DFT results

* stannite Cu2CdSnTe4: DFT-HSE06 calculated HOMO-LUMO energy gap ΔE_HL 0.749 eV
* Cu2CdSiS3Se (Cm), (010) slab, 7.7 Å thick film: DFT-HSE06 ionisation energy 6.50 eV
* VMoMn4 (F-43m), point defect Fe_Mn, substitution level 1/16: DFT (LDA) (remark: doubtful: it includes the strain energy of another functional's geometry) energy of substitution 0.04 eV
* AuAs2F12 (P-1), point defect Se_F (site 5 of 6), substitution level 1/24: r2SCAN+D4 average DOS within approximately ±0.4 eV of the Fermi level 0.142 states/eV per atom
* TaNb15 (Cmmm): DFT-r2SCAN average DOS within approximately ±0.4 eV of the Fermi level 1.381 states/eV per atom
* AuCu4 (Immm), (010) surface, 3.5 Å film: DFT-r2SCAN (remark: doubtful) average DOS within approximately ±0.2 eV of the Fermi level 0.315 states/eV per atom
* MgCdCuZn3O6 (P3): AM05 average DOS within approximately ±0.4 eV of the Fermi level 0.406 states/eV per atom, spin polarization around the Fermi energy -63.61 %, largest local magnetic moment (spin contribution) 0.566 μ_B
* Cu2HgSnTe4 (I-42m), Cd substituting for Cu, 1 in 8: DFT-HSE06 calculated widest DOS gap near the Fermi level E_F 0.307 eV, calculated HOMO-LUMO energy gap ΔE_HL 0.000 eV
* Sc2Co4MgZn (Amm2): optB88-vdW (remark: doubtful: it includes the strain energy of another functional's geometry) mixing energy relative to ScCo2Zn and ScCo2Mg in the Cmcm structure 9.303 meV/atom
* Ag3Br2Cl2 (P-1), (110) slab, 9.2 Å thick film: vdW-DF2 average DOS within approximately ±0.2 eV of the Fermi level 0.740 states/eV per atom
* Co2Ni3 (I4/mmm), (110) slab, 3.4 Å thick film: SevenNet-l3i5 (machine-learned potential) specific surface energy 1.99 J m-2
* MgAsSe3 (R-3): r2SCAN+D3(BJ) strong-absorption onset (α = 10 μm⁻¹) 2.134 eV, reflectivity R(λ = 589 nm) 33.41 %, RI at 589 nm 3.694, extinction coefficient at 589 nm 0.397, RI at 193 nm 2.511, extinction coefficient at 193 nm 1.696
* Pd2CuSn (P4/mmm): vdW-DF-cx average DOS within approximately ±0.4 eV of the Fermi level 0.480 states/eV per atom
* Y2Pd2In, (100) film, about 8 Å thick: DFT-PBEsol average DOS within approximately ±0.2 eV of the Fermi level 0.649 states/eV per atom
* BaCaZn2Sn2 (P-3m1): PET-MAD-S 1.6 (machine-learned potential) (remark: doubtful: it relaxed to a cell whose proportions differ from the given one's by over 8%) min. optical phonon freq. at Γ (imag. as negative) 60.52 cm⁻¹
* K2NaTlI4 (P2/m), point defect V_K⁰ (site 2 of 2), supercell size: 32 atoms: DFT-r2SCAN calculated widest DOS gap near the Fermi level E_F 3.790 eV, calculated HOMO-LUMO energy gap ΔE_HL 0.000 eV